Computed values

| Compound | Symmetry | Functional | E_vac − EF [eV] |
|---|---|---|---|
| W2TaKTe3(001) surface | P2_1/m, monoclinic | r2SCAN+rVV10 | 4.0 |
| AlNi10V3(111) surface | C2/m, monoclinic | r²SCAN | 4.9 |